When NbMg₂O₂F₃ in Pm is calculated with DFT-r2SCAN, the mass density is 4.14 g/cm³ and the crystal binding energy relative to isolated atoms is 5.58 eV atom⁻¹.

When cubic double perovskite BYNO is calculated with DFT-r2SCAN, the mass density is 6.06 g/cm³ and the crystal binding energy relative to isolated atoms is 6.56 eV atom⁻¹. Experimentally, it has a density of 6.11 g/cm³.

We ran DFT-r2SCAN on CaCu2O2 in I41/amd and found that its mass density is 5.07 g/cm³, its decomposition energy (negative if stable) is 71 meV atom⁻¹ and its crystal binding energy relative to isolated atoms is 4.65 eV atom⁻¹.

We ran r²SCAN+rVV10 on Pt₂SiS₆ in Pnnm and found that its mass density is 6.47 g/cm³, its decomposition energy (negative if stable) is 281 meV atom⁻¹, its crystal binding energy relative to isolated atoms is 4.23 eV atom⁻¹ and its total density of states (TDOS) at EF is 0.07 per eV per atom.

When PtLi₂ in P6/mmm is calculated with DFT-r2SCAN, the mass density is 8.68 g/cm³, the decomposition energy (negative if stable) is -53 meV atom⁻¹, the crystal binding energy relative to isolated atoms is 3.50 eV atom⁻¹ and the total density of states (TDOS) at EF is 0.22 per eV per atom.

We ran DFT-r2SCAN on GaNiTa in F-43m and found that its mass density is 11.07 g/cm³ and its decomposition energy (negative if stable) is -3 meV atom⁻¹.

When PbBa in Cmcm is calculated with DFT-r2SCAN, the mass density is 6.85 g/cm³, the decomposition energy (negative if stable) is -56 meV atom⁻¹, the crystal binding energy relative to isolated atoms is 3.22 eV atom⁻¹ and the total density of states (TDOS) at EF is 0.28 per eV per atom.

When Be₂OsRuGe₂ in P4mm is calculated with DFT-r2SCAN, the mass density is 10.45 g/cm³, the decomposition energy (negative if stable) is 44 meV atom⁻¹ and the crystal binding energy relative to isolated atoms is 5.22 eV atom⁻¹.

When CdAg₃Pd₄ in I4/mmm is calculated with DFT-PBEsol, the mass density is 11.35 g/cm³, the decomposition energy (negative if stable) is 18 meV atom⁻¹ and the total density of states (TDOS) at EF is 0.42 per eV per atom.

We ran DFT-r2SCAN on KBeHCl2 in Pnma and found that its mass density is 1.72 g/cm³, its decomposition energy (negative if stable) is 28 meV atom⁻¹ and its crystal binding energy relative to isolated atoms is 3.34 eV atom⁻¹.

We ran DFT-r2SCAN on WNbZr₇ in R3 and found that its mass density is 7.75 g/cm³, its decomposition energy (negative if stable) is 105 meV atom⁻¹, its crystal binding energy relative to isolated atoms is 5.94 eV atom⁻¹ and its total density of states (TDOS) at EF is 0.95 per eV per atom.

We ran r²SCAN+rVV10 on AgLu₂AsTe₂ in R-3m and found that its mass density is 8.51 g/cm³, its crystal binding energy relative to isolated atoms is 4.62 eV atom⁻¹ and its total density of states (TDOS) at EF is 0.021 per eV per atom.